Simulation summary

Sc4InN5 (R-3m), -0.75% biaxial strain in the (10-10) plane / DFT (PBE) / hole mass (harmonic mean over directions): 0.394 m_e / energy relative to the unstrained cell: 1.934 meV/atom / mean in-plane stress, positive in tension: -3.304 GPa